DFT results

We ran r2SCAN on spinel cadmium indium sulfide and found that its field gradient's asymmetry (S) is 0.00, its quadrupole coupling size (S) is 3.67 MHz and its highest NQR line (S) is 1.84 MHz.
When Rb4PbCu3F12 (Im-3m) is calculated with r2SCAN+U, the field gradient's asymmetry (Cu) is 0.00, the quadrupole coupling size (Cu) is 153 MHz and the highest NQR line (Cu) is 76.7 MHz.